compound; space group; case; method; calculated energy gap [eV]
orthorhombic NiGe; -; uniaxial [001] strain of +2%; OFR2; 0.00
RhBr3; C2/m, no. 12; -; PBE0; 3.25
LuSe2; C2/m, no. 12; -; mBJ; 2.05
CuMgP; P4/nmm, no. 129; -; PBE0; 1.31